Relaxed structures from a DFT study of these cases:
- bis(ethylcyclopentadienyl)ruthenium adsorbed on a full inhibitor layer of (dimethylamino)trimethylsilane (bound by SiMe3(NMe2) → SiC5H14N* + ½ H2; 2.0 per nm²) on bare tetragonal W2N(001), of the β-Mo2N type
- the reaction Ru(EtCp)2 → C14H17Ru* + H* (by C-H scission, on the surface's metal atoms; Ru(EtCp)2 = bis(ethylcyclopentadienyl)ruthenium) at a full inhibitor layer of (dimethylamino)trimethylsilane (bound by SiMe3(NMe2) → SiC5H14N* + ½ H2; 2.0 per nm²) on bare tetragonal W2N(001), of the β-Mo2N type
- bis(ethylcyclopentadienyl)ruthenium adsorbed on a full inhibitor layer of (dimethylamino)trimethylsilane (bound by SiMe3(NMe2) → SiC5H14N* + ½ H2; 2.0 per nm²), less one molecule per cell, on bare tetragonal W2N(001), of the β-Mo2N type
- the reaction Ru(EtCp)2 → C14H17Ru* + H* (by C-H scission, on the surface's metal atoms; Ru(EtCp)2 = bis(ethylcyclopentadienyl)ruthenium) at a full inhibitor layer of (dimethylamino)trimethylsilane (bound by SiMe3(NMe2) → SiC5H14N* + ½ H2; 2.0 per nm²), less one molecule per cell, on bare tetragonal W2N(001), of the β-Mo2N type

They can include metastable forms and reference structures, such as a clean host or a free molecule. Learned potentials proposed many of the starting structures, and made any amorphous part.

A slab (C15H42N35Si3W64, net moment 0.2 μB), relaxed in r2SCAN+rVV10 with the first 48 atoms held:
159
Lattice="12.1025 0 0 0 12.1025 0 0 0 25" pbc="T T F"
W 3.026 0 6
W 9.077 0 6
W 0 3.026 6
W 6.051 3.026 6
W 3.026 6.051 6
W 9.077 6.051 6
W 0 9.077 6
W 6.051 9.077 6
N 4.538 1.513 6.143
N 10.59 1.513 6.143
N 1.513 4.538 6.143
N 7.564 4.538 6.143
N 4.538 7.564 6.143
N 10.59 7.564 6.143
N 1.513 10.59 6.143
N 7.564 10.59 6.143
W 0 0 6.286
W 6.051 0 6.286
W 3.026 3.026 6.286
W 9.077 3.026 6.286
W 0 6.051 6.286
W 6.051 6.051 6.286
W 3.026 9.077 6.286
W 9.077 9.077 6.286
W 1.513 1.513 7.96
W 7.564 1.513 7.96
W 4.538 4.538 7.96
W 10.59 4.538 7.96
W 1.513 7.564 7.96
W 7.564 7.564 7.96
W 4.538 10.59 7.96
W 10.59 10.59 7.96
N 3.026 0 8.103
N 9.077 0 8.103
N 0 3.026 8.103
N 6.051 3.026 8.103
N 3.026 6.051 8.103
N 9.077 6.051 8.103
N 0 9.077 8.103
N 6.051 9.077 8.103
W 4.538 1.513 8.246
W 10.59 1.513 8.246
W 1.513 4.538 8.246
W 7.564 4.538 8.246
W 4.538 7.564 8.246
W 10.59 7.564 8.246
W 1.513 10.59 8.246
W 7.564 10.59 8.246
N 1.521 1.524 10.046
N 1.524 7.547 10.022
W 0.019 0.006 10.129
N 7.563 1.52 10.06
W 3.033 3.029 10.085
W 9.07 3.026 10.099
N 4.527 4.538 10.053
N 10.597 4.53 10.059
W 6.014 6.028 10.15
W 0.027 6.051 10.127
N 7.552 7.58 10.07
W 3.001 9.054 10.138
W 9.065 9.101 10.12
N 4.55 10.579 10.06
N 10.594 10.621 10.056
W 6.085 0.014 10.16
W 3.038 0.015 10.313
W 0.001 3.033 10.312
W 9.058 6.026 10.302
W 0.026 9.062 10.326
W 6.056 3.031 10.365
W 3.037 6.092 10.396
W 6.049 9.079 10.361
W 9.051 12.08 10.366
W 10.587 1.528 11.937
W 10.562 7.515 11.931
W 1.489 1.5 12.05
W 4.522 1.512 11.967
W 1.51 4.516 11.956
W 7.587 4.548 11.976
W 1.516 10.642 12.035
W 4.48 10.683 12.048
W 4.561 4.573 12.144
W 10.586 4.57 12.061
W 7.64 7.473 12.058
W 4.563 7.596 12.055
W 10.616 10.447 12.055
W 7.562 10.573 12.06
W 7.563 1.483 12.151
N 3.045 3.015 12.21
N 9.062 3.042 12.236
W 1.419 7.664 12.177
N 6.025 0.007 12.343
N 0.005 6.046 12.289
N 6.09 6.047 12.324
N 9.076 9.011 12.305
N 3.027 9.109 12.285
N 12.046 12.094 12.279
H 9.913 0.141 14.024
H 10.244 1.953 14.021
H 2.016 3.951 14.094
H 2.229 5.767 14.088
C 4.69 7.607 14.27
C 7.485 10.502 14.287
H 10.593 10.464 14.272
N 8.231 1.34 14.444
N 4.007 4.652 14.411
C 1.2 7.8 14.372
N 1.594 10.803 14.405
H 3.535 11.593 14.36
H 1.629 0.813 14.499
C 9.682 1.101 14.49
C 2.543 4.826 14.539
H 5.586 8.191 14.534
H 6.531 9.998 14.511
H 3.472 9.825 14.596
H 0.012 0.095 14.664
H 3.698 2.585 14.675
H 8.608 3.401 14.701
H 7.191 5.325 14.729
H 0.429 7.08 14.691
H 3.845 8.153 14.685
H 8.267 9.835 14.662
H 10.414 8.794 14.829
H 5.119 0.767 14.87
H 5.355 3.12 14.905
H 2.111 7.511 14.907
C 3.002 10.769 14.855
C 1.055 12.073 14.931
C 10.954 9.726 15.016
H 6.98 2.89 15.133
C 4.323 3.381 15.091
Si 0.691 9.386 15.12
C 8.021 2.609 15.173
Si 4.844 6.066 15.247
Si 7.424 12.029 15.299
H 10.065 1.107 15.519
H 2.222 4.822 15.587
C 6.612 5.599 15.615
C 5.706 0.485 15.746
H 3.074 10.919 15.939
H 1.174 0.026 16.02
H 7.092 6.488 16.038
H 10.59 10.136 15.964
H 8.334 2.525 16.223
H 4.136 3.44 16.173
H 5.202 11.753 16.239
H 5.716 1.32 16.449
H 6.693 4.801 16.357
C 4.015 6.246 16.93
H 2.987 6.609 16.865
H 9.33 11.514 16.89
C 1.092 9.379 16.963
C 8.29 11.834 16.961
H 2.126 9.084 17.155
H 0.454 8.63 17.443
H 4.017 5.331 17.528
H 4.582 6.995 17.491
H 0.908 10.329 17.472
H 7.756 11.053 17.511
H 8.255 0.636 17.574

A slab (C24H46N34RuSi2W64, net moment 0.6 μB), relaxed in r2SCAN+rVV10 with the first 48 atoms held:
171
Lattice="12.1025 0 0 0 12.1025 0 0 0 27.5" pbc="T T F"
W 3.026 0 6
W 9.077 0 6
W 0 3.026 6
W 6.051 3.026 6
W 3.026 6.051 6
W 9.077 6.051 6
W 0 9.077 6
W 6.051 9.077 6
N 4.538 1.513 6.143
N 10.59 1.513 6.143
N 1.513 4.538 6.143
N 7.564 4.538 6.143
N 4.538 7.564 6.143
N 10.59 7.564 6.143
N 1.513 10.59 6.143
N 7.564 10.59 6.143
W 0 0 6.286
W 6.051 0 6.286
W 3.026 3.026 6.286
W 9.077 3.026 6.286
W 0 6.051 6.286
W 6.051 6.051 6.286
W 3.026 9.077 6.286
W 9.077 9.077 6.286
W 1.513 1.513 7.96
W 7.564 1.513 7.96
W 4.538 4.538 7.96
W 10.59 4.538 7.96
W 1.513 7.564 7.96
W 7.564 7.564 7.96
W 4.538 10.59 7.96
W 10.59 10.59 7.96
N 3.026 0 8.103
N 9.077 0 8.103
N 0 3.026 8.103
N 6.051 3.026 8.103
N 3.026 6.051 8.103
N 9.077 6.051 8.103
N 0 9.077 8.103
N 6.051 9.077 8.103
W 4.538 1.513 8.246
W 10.59 1.513 8.246
W 1.513 4.538 8.246
W 7.564 4.538 8.246
W 4.538 7.564 8.246
W 10.59 7.564 8.246
W 1.513 10.59 8.246
W 7.564 10.59 8.246
N 1.518 1.496 10.044
N 4.518 4.541 10.049
N 10.59 4.566 10.043
W 0.016 6.079 10.025
N 1.522 7.547 10.027
N 7.576 1.514 10.073
W 3.021 3.031 10.145
W 9.106 3.017 10.132
W 6.029 6.038 10.13
N 7.557 7.578 10.063
W 9.079 9.1 10.135
N 4.541 10.578 10.065
N 10.604 10.6 10.072
W 0.016 12.09 10.134
W 6.065 12.097 10.135
W 2.995 9.041 10.151
W 6.038 3.048 10.343
W 12.082 3.03 10.279
W 9.066 6.035 10.313
W 6.055 9.08 10.348
W 3.008 12.087 10.34
W 3.047 6.082 10.4
W 0.043 9.087 10.351
W 9.068 12.078 10.351
W 1.401 4.529 11.938
W 10.569 7.547 11.913
W 4.532 1.492 11.953
W 7.57 4.53 11.955
W 7.566 10.597 11.977
W 7.493 1.492 12.065
W 10.659 1.531 12.054
W 1.451 1.658 12.079
W 10.582 4.391 12.123
N 12.049 6.108 12.122
W 7.63 7.532 12.051
W 4.592 7.56 12.063
W 10.531 10.471 12.085
W 1.558 10.613 12.068
W 4.534 10.654 12.063
W 4.585 4.528 12.161
W 1.492 7.673 12.175
N 8.999 2.965 12.272
N 3.062 3.055 12.293
N 6.115 6.034 12.285
N 3.087 9.085 12.299
N 0.014 12.026 12.266
N 9.028 9.044 12.395
N 6.048 12.087 12.393
C 0.062 2.366 13.786
C 12.003 3.849 13.811
H 0.778 4.504 14.045
H 1.053 1.936 14.136
C 4.725 7.511 14.275
H 10.945 10.679 14.325
C 10.899 1.797 14.366
H 7.692 5.297 14.448
C 1.166 7.673 14.362
H 3.848 11.275 14.353
C 10.693 4.161 14.489
N 4.569 4.529 14.492
H 3.643 9.495 14.505
N 1.845 10.628 14.467
H 8.042 3.009 14.611
H 2.676 3.612 14.641
H 2.637 5.394 14.599
H 0.281 7.047 14.556
H 5.365 8.346 14.605
H 10.774 0.785 14.722
H 4.637 2.43 14.735
H 6.213 3.217 14.72
H 3.735 7.702 14.694
H 2.126 0.575 14.795
H 10.461 9.034 14.818
C 3.268 10.455 14.825
H 0.436 0.041 14.927
C 10.104 2.893 14.921
H 10.425 5.113 14.926
H 1.98 7.21 14.936
H 8.441 0.604 15.036
C 3.17 4.523 14.982
C 5.192 3.317 15.07
C 11.131 9.865 15.057
C 1.462 11.88 15.141
Si 5.352 6.05 15.173
H 7.656 6.874 15.208
Si 0.821 9.286 15.161
C 7.216 5.87 15.252
C 8.717 2.722 15.431
C 8.38 1.305 15.876
H 3.417 10.554 15.909
H 10.799 10.294 16.01
Ru 11.83 2.989 16.051
H 3.145 4.528 16.075
H 5.169 3.347 16.168
H 8.534 3.435 16.24
H 7.518 5.423 16.203
H 1.592 11.786 16.223
H 7.364 1.255 16.272
H 9.067 0.961 16.654
H 11.225 6.371 16.715
C 4.845 6.161 16.987
C 1.242 9.204 16.997
H 3.801 6.453 17.12
H 2.439 2.532 17.216
H 2.244 8.8 17.163
H 1.346 4.997 17.415
H 5.457 6.947 17.441
C 1.418 2.761 17.484
H 0.537 8.513 17.465
H 1.163 10.151 17.535
C 0.837 4.059 17.581
H 5.022 5.249 17.564
H 0.5 0.736 17.765
C 0.39 1.81 17.761
C 11.013 6.384 17.787
H 9.603 4.748 17.864
C 11.555 3.921 17.969
H 10.242 7.133 17.975
C 11.296 2.519 18.084
C 10.58 5.013 18.284
H 11.921 6.704 18.299
H 10.352 2.077 18.369
H 10.438 5.055 19.371

A slab (C24H46N34RuSi2W64, net moment 0.6 μB), relaxed in r2SCAN+rVV10 with the first 48 atoms held:
171
Lattice="12.1025 0 0 0 12.1025 0 0 0 27.5" pbc="T T F"
W 3.026 0 6
W 9.077 0 6
W 0 3.026 6
W 6.051 3.026 6
W 3.026 6.051 6
W 9.077 6.051 6
W 0 9.077 6
W 6.051 9.077 6
N 4.538 1.513 6.143
N 10.59 1.513 6.143
N 1.513 4.538 6.143
N 7.564 4.538 6.143
N 4.538 7.564 6.143
N 10.59 7.564 6.143
N 1.513 10.59 6.143
N 7.564 10.59 6.143
W 0 0 6.286
W 6.051 0 6.286
W 3.026 3.026 6.286
W 9.077 3.026 6.286
W 0 6.051 6.286
W 6.051 6.051 6.286
W 3.026 9.077 6.286
W 9.077 9.077 6.286
W 1.513 1.513 7.96
W 7.564 1.513 7.96
W 4.538 4.538 7.96
W 10.59 4.538 7.96
W 1.513 7.564 7.96
W 7.564 7.564 7.96
W 4.538 10.59 7.96
W 10.59 10.59 7.96
N 3.026 0 8.103
N 9.077 0 8.103
N 0 3.026 8.103
N 6.051 3.026 8.103
N 3.026 6.051 8.103
N 9.077 6.051 8.103
N 0 9.077 8.103
N 6.051 9.077 8.103
W 4.538 1.513 8.246
W 10.59 1.513 8.246
W 1.513 4.538 8.246
W 7.564 4.538 8.246
W 4.538 7.564 8.246
W 10.59 7.564 8.246
W 1.513 10.59 8.246
W 7.564 10.59 8.246
N 1.521 1.499 10.043
N 4.517 4.541 10.046
N 10.589 4.564 10.038
W 0.013 6.075 10.017
N 1.52 7.547 10.03
N 7.578 1.516 10.074
W 3.024 3.031 10.136
W 9.107 3.016 10.134
W 6.025 6.036 10.131
N 7.554 7.578 10.062
W 9.076 9.102 10.132
N 4.54 10.581 10.069
N 10.605 10.602 10.073
W 0.02 12.094 10.149
W 6.066 12.101 10.137
W 2.993 9.045 10.161
W 6.038 3.047 10.344
W 12.077 3.021 10.279
W 9.066 6.036 10.31
W 6.052 9.08 10.347
W 3.003 12.08 10.344
W 3.048 6.085 10.398
W 0.048 9.093 10.353
W 9.072 12.081 10.354
W 1.404 4.522 11.933
W 10.568 7.551 11.904
W 4.525 1.494 11.954
W 7.574 4.531 11.953
W 7.632 7.533 12.049
W 7.562 10.6 11.974
W 7.489 1.487 12.068
W 10.652 1.536 12.062
W 1.442 1.642 12.083
W 10.59 4.395 12.118
N 12.049 6.111 12.11
W 4.59 7.562 12.064
W 10.532 10.472 12.086
W 1.549 10.61 12.083
W 4.535 10.65 12.064
W 4.594 4.532 12.158
W 1.498 7.67 12.176
N 8.999 2.968 12.274
N 3.058 3.054 12.278
N 6.118 6.038 12.286
N 3.086 9.09 12.317
N 0.004 12.025 12.283
N 9.026 9.048 12.387
N 6.04 12.088 12.396
C 0.076 2.376 13.792
C 12.033 3.862 13.789
H 0.819 4.513 14.013
H 1.069 1.933 14.135
C 4.721 7.511 14.275
H 10.879 10.64 14.328
C 10.912 1.834 14.386
H 7.712 5.293 14.449
C 1.153 7.644 14.356
H 3.78 11.254 14.447
C 10.72 4.204 14.46
N 4.605 4.525 14.478
H 0.288 6.987 14.547
N 1.778 10.6 14.515
H 8.068 3.028 14.627
H 2.719 3.592 14.629
H 2.668 5.373 14.646
H 5.346 8.355 14.607
H 3.581 9.479 14.569
H 4.693 2.427 14.728
H 6.262 3.224 14.674
H 3.726 7.686 14.69
H 10.772 0.828 14.754
H 10.398 8.98 14.773
H 0.354 0.009 14.921
H 2.047 0.539 14.901
C 10.13 2.945 14.923
H 10.476 5.162 14.898
H 1.979 7.208 14.934
C 3.195 10.432 14.9
C 5.249 3.319 15.047
C 3.214 4.494 14.989
C 11.063 9.806 15.039
H 7.663 6.917 15.105
H 8.48 0.653 15.16
C 7.239 5.911 15.221
Si 5.371 6.055 15.161
Si 0.755 9.238 15.167
C 1.364 11.84 15.193
C 8.75 2.787 15.454
C 8.431 1.389 15.968
Ru 11.869 3.079 16.03
H 10.716 10.212 15.997
H 3.319 10.512 15.988
H 5.25 3.354 16.146
H 3.219 4.464 16.079
H 8.568 3.537 16.229
H 7.565 5.531 16.193
H 1.427 11.727 16.281
H 7.422 1.352 16.384
H 9.133 1.086 16.749
C 4.873 6.15 16.979
C 1.111 9.095 17.015
H 3.826 6.426 17.119
H 2.433 2.498 17.224
H 1.545 5.07 17.211
H 11.094 6.144 17.228
H 2.136 8.766 17.207
H 5.476 6.944 17.431
H 0.45 8.317 17.412
C 1.438 2.84 17.469
C 0.971 4.186 17.452
H 5.067 5.239 17.553
H 0.927 10 17.599
C 0.333 2.008 17.838
C 11.686 4.203 17.844
H 0.354 0.933 17.937
H 9.793 5.167 17.888
C 10.848 5.427 18.02
C 11.308 2.847 18.1
H 10.327 2.517 18.414
C 11.058 6.082 19.387
H 0 6.369 19.521
H 10.444 6.978 19.491
H 10.797 5.393 20.192

A slab (C10H28N34Si2W64, net moment 0.4 μB), relaxed in r2SCAN+rVV10 with the first 48 atoms held:
138
Lattice="12.1025 0 0 0 12.1025 0 0 0 25" pbc="T T F"
W 3.026 0 6
W 9.077 0 6
W 0 3.026 6
W 6.051 3.026 6
W 3.026 6.051 6
W 9.077 6.051 6
W 0 9.077 6
W 6.051 9.077 6
N 4.538 1.513 6.143
N 10.59 1.513 6.143
N 1.513 4.538 6.143
N 7.564 4.538 6.143
N 4.538 7.564 6.143
N 10.59 7.564 6.143
N 1.513 10.59 6.143
N 7.564 10.59 6.143
W 0 0 6.286
W 6.051 0 6.286
W 3.026 3.026 6.286
W 9.077 3.026 6.286
W 0 6.051 6.286
W 6.051 6.051 6.286
W 3.026 9.077 6.286
W 9.077 9.077 6.286
W 1.513 1.513 7.96
W 7.564 1.513 7.96
W 4.538 4.538 7.96
W 10.59 4.538 7.96
W 1.513 7.564 7.96
W 7.564 7.564 7.96
W 4.538 10.59 7.96
W 10.59 10.59 7.96
N 3.026 0 8.103
N 9.077 0 8.103
N 0 3.026 8.103
N 6.051 3.026 8.103
N 3.026 6.051 8.103
N 9.077 6.051 8.103
N 0 9.077 8.103
N 6.051 9.077 8.103
W 4.538 1.513 8.246
W 10.59 1.513 8.246
W 1.513 4.538 8.246
W 7.564 4.538 8.246
W 4.538 7.564 8.246
W 10.59 7.564 8.246
W 1.513 10.59 8.246
W 7.564 10.59 8.246
N 4.525 4.545 10.041
N 1.527 7.555 10.028
N 1.518 1.513 10.054
N 7.558 1.51 10.084
W 3.037 3.038 10.132
W 9.079 3.017 10.144
N 10.597 4.548 10.075
W 6.029 6.034 10.126
W 0.042 6.081 10.126
N 7.558 7.57 10.064
W 2.992 9.047 10.131
W 9.086 9.089 10.139
N 4.53 10.575 10.063
N 10.599 10.595 10.064
W 0.011 12.093 10.115
W 6.055 12.096 10.143
W 3.027 0.005 10.328
W 12.092 3.031 10.323
W 9.07 6.041 10.318
W 6.053 9.083 10.345
W 9.074 12.092 10.349
W 6.043 3.049 10.353
W 3.032 6.068 10.407
W 0.019 9.075 10.362
W 4.54 1.5 11.955
W 10.602 1.499 11.975
W 1.465 4.517 11.967
W 7.572 4.542 11.965
W 10.551 7.503 11.951
W 1.542 10.639 12.031
W 7.558 10.594 11.979
W 7.566 1.525 12.083
W 1.492 1.556 12.055
W 10.54 4.492 12.076
W 4.582 7.581 12.068
W 7.61 7.561 12.059
W 10.547 10.533 12.094
W 4.557 10.666 12.063
W 4.532 4.532 12.154
W 1.407 7.627 12.186
N 12.081 0.004 12.265
N 3.038 3.014 12.298
N 6.096 6.028 12.271
N 12.075 6.02 12.287
N 3.041 9.091 12.268
N 6.076 0.02 12.381
N 9.071 3.003 12.37
N 9.058 9.056 12.357
H 10.709 10.873 14.215
C 4.716 7.526 14.284
H 3.714 11.39 14.348
H 1.893 0.806 14.448
H 7.414 4.913 14.443
C 1.088 7.839 14.367
N 1.685 10.807 14.385
H 2.37 3.812 14.454
N 4.364 4.55 14.458
H 2.513 5.592 14.472
H 5.396 8.325 14.62
H 10.305 9.16 14.626
H 3.445 9.635 14.591
H 0.221 0.233 14.658
H 4.296 2.446 14.67
H 0.265 7.164 14.654
H 3.738 7.777 14.703
H 5.92 3.139 14.777
C 3.083 10.627 14.84
C 1.257 0.022 14.902
C 2.934 4.661 14.856
C 10.945 10.006 14.885
H 1.948 7.497 14.961
C 4.879 3.293 15.054
H 7.676 6.498 15.146
Si 0.64 9.473 15.079
C 7.067 5.592 15.235
Si 5.238 6.006 15.169
H 10.572 10.401 15.837
H 2.826 4.64 15.946
H 3.169 10.782 15.923
H 1.401 0.081 15.987
H 4.78 3.307 16.147
H 7.318 5.114 16.187
C 0.946 9.467 16.938
C 4.72 6.124 16.976
H 3.698 6.487 17.1
H 1.954 9.128 17.19
H 0.25 8.752 17.387
H 0.775 10.431 17.424
H 4.826 5.191 17.536
H 5.381 6.855 17.452

A slab (C24H46N34RuSi2W64, net moment 0.9 μB), relaxed in r2SCAN+rVV10 with the first 48 atoms held:
171
Lattice="12.1025 0 0 0 12.1025 0 0 0 27.5" pbc="T T F"
W 3.026 0 6
W 9.077 0 6
W 0 3.026 6
W 6.051 3.026 6
W 3.026 6.051 6
W 9.077 6.051 6
W 0 9.077 6
W 6.051 9.077 6
N 4.538 1.513 6.143
N 10.59 1.513 6.143
N 1.513 4.538 6.143
N 7.564 4.538 6.143
N 4.538 7.564 6.143
N 10.59 7.564 6.143
N 1.513 10.59 6.143
N 7.564 10.59 6.143
W 0 0 6.286
W 6.051 0 6.286
W 3.026 3.026 6.286
W 9.077 3.026 6.286
W 0 6.051 6.286
W 6.051 6.051 6.286
W 3.026 9.077 6.286
W 9.077 9.077 6.286
W 1.513 1.513 7.96
W 7.564 1.513 7.96
W 4.538 4.538 7.96
W 10.59 4.538 7.96
W 1.513 7.564 7.96
W 7.564 7.564 7.96
W 4.538 10.59 7.96
W 10.59 10.59 7.96
N 3.026 0 8.103
N 9.077 0 8.103
N 0 3.026 8.103
N 6.051 3.026 8.103
N 3.026 6.051 8.103
N 9.077 6.051 8.103
N 0 9.077 8.103
N 6.051 9.077 8.103
W 4.538 1.513 8.246
W 10.59 1.513 8.246
W 1.513 4.538 8.246
W 7.564 4.538 8.246
W 4.538 7.564 8.246
W 10.59 7.564 8.246
W 1.513 10.59 8.246
W 7.564 10.59 8.246
N 1.494 1.507 10.042
W 9.075 3.021 10.013
N 1.52 7.535 10.032
N 10.6 10.604 10.04
W 6.098 0.045 10.145
W 12.1 0.016 10.123
N 7.566 1.528 10.059
W 3.015 3.017 10.116
N 4.515 4.526 10.057
N 10.559 4.516 10.098
W 6.032 6.03 10.147
W 12.099 6.033 10.123
N 7.554 7.581 10.056
W 9.095 9.114 10.107
N 4.544 10.592 10.065
W 2.999 9.062 10.153
W 3.035 0.005 10.315
W 9.019 5.99 10.299
W 0.056 9.09 10.331
W 6.052 9.077 10.332
W 9.1 12.098 10.348
W 12.079 3.014 10.353
W 6.079 3.088 10.366
W 3.056 6.098 10.384
W 4.522 1.509 11.938
W 1.542 4.518 11.918
W 10.521 7.454 11.919
W 10.518 1.498 12.003
W 1.577 1.56 12.04
W 7.611 4.494 11.974
W 7.608 7.536 12.036
W 7.543 10.522 11.956
W 1.532 10.671 12.044
W 7.547 1.387 12.14
N 9.078 3.054 12.119
W 4.611 4.614 12.148
W 4.549 7.599 12.053
W 10.615 10.477 12.065
W 4.54 10.667 12.052
W 10.704 4.761 12.225
N 0.191 6.136 12.225
W 1.487 7.766 12.187
N 12.095 0.037 12.263
N 3.107 3.056 12.274
N 6.126 6.074 12.323
N 9.074 9.052 12.305
N 3.078 9.171 12.318
N 6.029 12.08 12.372
H 10.066 6.26 13.324
C 8.719 0.79 14.114
H 10.817 10.967 14.089
H 8.702 11.811 14.127
H 12.078 3.415 14.203
H 2.3 3.954 14.292
C 11.398 4.278 14.285
H 2.446 5.745 14.307
C 4.611 7.632 14.255
C 1.09 7.935 14.374
N 1.713 10.88 14.422
H 3.743 11.454 14.439
H 1.956 0.872 14.451
C 9.922 1.548 14.518
C 7.556 1.629 14.505
N 4.283 4.686 14.458
H 5.312 8.429 14.541
H 10.34 9.25 14.473
H 10.929 1.158 14.57
H 12.021 5.117 14.622
H 7.495 5.618 14.577
H 0.219 7.292 14.574
H 3.626 7.935 14.607
H 0.28 0.309 14.658
H 6.576 1.231 14.73
H 4.116 2.597 14.718
C 2.828 4.814 14.728
H 3.467 9.705 14.666
H 5.755 3.234 14.822
C 10.957 10.099 14.782
C 1.309 0.103 14.915
C 3.097 10.694 14.909
H 1.889 7.539 15.017
C 8.099 2.833 15.105
C 9.514 2.822 15.057
C 4.727 3.428 15.094
Si 0.635 9.562 15.081
Si 5.083 6.163 15.219
C 10.406 3.966 15.407
C 6.935 6.011 15.43
H 7.525 3.667 15.464
H 9.781 4.841 15.617
H 7.287 7.041 15.577
H 6.475 11.036 15.563
H 10.499 10.521 15.683
H 2.614 4.793 15.802
H 1.438 0.182 16.002
H 3.149 10.839 15.995
H 4.624 3.467 16.187
H 10.946 3.734 16.335
H 7.215 5.453 16.327
Ru 8.792 1.262 16.386
H 5.756 9.656 16.398
C 6.249 10.619 16.548
H 8.231 9.822 16.833
C 4.427 6.276 16.983
H 3.382 6.59 17.029
C 0.855 9.574 16.954
H 5.535 11.281 17.044
H 1.838 9.206 17.255
H 0.115 8.894 17.389
C 7.519 10.452 17.376
H 0.704 10.554 17.415
H 5.016 7.044 17.495
H 4.533 5.356 17.565
H 10.354 11.188 17.672
C 8.194 11.736 17.745
C 9.599 11.937 17.86
C 7.555 0.868 18.117
H 6.491 1.045 18.154
C 9.844 1.183 18.267
H 7.278 9.913 18.301
H 10.81 1.631 18.444
C 8.573 1.821 18.438
H 8.413 2.839 18.759

A slab (C24H46N34RuSi2W64, net moment 0.8 μB), relaxed in r2SCAN+rVV10 with the first 48 atoms held:
171
Lattice="12.1025 0 0 0 12.1025 0 0 0 27.5" pbc="T T F"
W 3.026 0 6
W 9.077 0 6
W 0 3.026 6
W 6.051 3.026 6
W 3.026 6.051 6
W 9.077 6.051 6
W 0 9.077 6
W 6.051 9.077 6
N 4.538 1.513 6.143
N 10.59 1.513 6.143
N 1.513 4.538 6.143
N 7.564 4.538 6.143
N 4.538 7.564 6.143
N 10.59 7.564 6.143
N 1.513 10.59 6.143
N 7.564 10.59 6.143
W 0 0 6.286
W 6.051 0 6.286
W 3.026 3.026 6.286
W 9.077 3.026 6.286
W 0 6.051 6.286
W 6.051 6.051 6.286
W 3.026 9.077 6.286
W 9.077 9.077 6.286
W 1.513 1.513 7.96
W 7.564 1.513 7.96
W 4.538 4.538 7.96
W 10.59 4.538 7.96
W 1.513 7.564 7.96
W 7.564 7.564 7.96
W 4.538 10.59 7.96
W 10.59 10.59 7.96
N 3.026 0 8.103
N 9.077 0 8.103
N 0 3.026 8.103
N 6.051 3.026 8.103
N 3.026 6.051 8.103
N 9.077 6.051 8.103
N 0 9.077 8.103
N 6.051 9.077 8.103
W 4.538 1.513 8.246
W 10.59 1.513 8.246
W 1.513 4.538 8.246
W 7.564 4.538 8.246
W 4.538 7.564 8.246
W 10.59 7.564 8.246
W 1.513 10.59 8.246
W 7.564 10.59 8.246
N 4.523 4.533 10.045
N 10.598 4.548 10.025
W 0.022 6.053 10.048
N 1.514 7.543 10.027
N 10.593 10.602 10.04
W 12.101 0.007 10.135
N 1.494 1.513 10.057
N 7.563 1.515 10.077
W 3.027 3.033 10.123
W 6.034 6.027 10.131
N 7.56 7.562 10.055
W 2.99 9.053 10.136
W 9.079 9.103 10.093
N 4.523 10.575 10.057
W 6.055 12.101 10.128
W 9.112 3.039 10.164
W 3.03 0.015 10.324
W 9.062 5.982 10.332
W 0.04 9.089 10.346
W 6.059 9.089 10.332
W 12.06 3.034 10.357
W 6.061 3.054 10.353
W 3.036 6.079 10.384
W 9.081 12.096 10.353
W 1.479 4.556 11.943
W 10.554 7.505 11.943
W 4.534 1.504 11.952
W 10.565 1.47 12.007
W 7.545 4.519 11.974
W 4.573 7.59 12.049
W 7.604 7.552 12.035
W 7.543 10.557 11.954
W 1.558 10.662 12.031
W 7.549 1.509 12.094
W 1.544 1.579 12.058
W 10.607 10.502 12.072
W 4.567 10.678 12.052
W 10.558 4.459 12.2
W 4.545 4.578 12.151
N 0.008 6.055 12.163
W 1.497 7.689 12.175
N 0.008 0.023 12.282
N 9.039 3.003 12.349
N 3.066 3.051 12.288
N 6.105 6.055 12.29
N 3.072 9.134 12.278
N 9.047 9.08 12.278
N 6.073 0.025 12.368
H 10.452 7.413 13.666
H 10.961 10.936 14.097
C 4.672 7.612 14.254
H 3.835 11.41 14.339
H 8.443 11.629 14.288
H 2.051 0.833 14.419
H 2.365 3.858 14.429
C 10.644 4.678 14.39
H 2.458 5.644 14.419
C 1.178 7.878 14.356
H 10.495 9.189 14.39
N 1.802 10.842 14.398
H 10.862 0.748 14.454
N 4.335 4.648 14.459
H 7.417 5.126 14.497
C 8.619 0.551 14.582
H 11.459 5.387 14.576
H 0.309 7.246 14.586
H 3.692 7.89 14.639
H 5.369 8.407 14.554
H 3.555 9.653 14.562
H 0.388 0.287 14.747
C 9.905 1.191 14.683
H 4.324 2.546 14.69
H 9.737 5.226 14.678
H 5.914 3.302 14.796
C 2.896 4.731 14.828
C 11.061 10.049 14.765
C 3.203 10.641 14.826
C 1.431 0.065 14.922
H 7.534 6.815 14.951
H 1.998 7.496 14.979
C 7.643 1.484 15.072
C 4.872 3.416 15.075
Si 0.734 9.511 15.065
H 6.588 1.281 15.17
C 9.741 2.495 15.245
H 11.783 3.014 15.2
C 7.037 5.869 15.207
Si 5.181 6.123 15.166
C 10.82 3.513 15.374
C 8.347 2.661 15.505
H 10.563 10.422 15.666
H 7.896 3.541 15.929
H 2.765 4.725 15.915
H 6.883 10.658 15.901
H 3.308 10.779 15.911
H 1.635 0.137 15.998
H 4.769 3.436 16.169
H 7.39 5.586 16.202
H 10.838 3.891 16.405
H 6.449 9.075 16.554
Ru 9.026 0.984 16.688
C 6.793 10.076 16.822
C 0.997 9.515 16.933
H 8.869 9.512 16.929
C 4.651 6.229 16.972
H 3.61 6.534 17.09
H 1.95 9.055 17.207
H 5.266 7.003 17.443
H 0.208 8.912 17.395
H 0.96 10.508 17.389
H 6.017 10.537 17.438
H 4.807 5.309 17.543
C 8.128 10.014 17.557
H 10.875 11.082 17.785
C 8.665 11.35 17.973
C 10.045 11.717 18.054
C 7.909 0.372 18.445
H 6.833 0.426 18.511
H 8.019 9.39 18.453
C 10.141 0.949 18.559
H 11.051 1.502 18.731
C 8.815 1.415 18.807
H 8.543 2.387 19.19
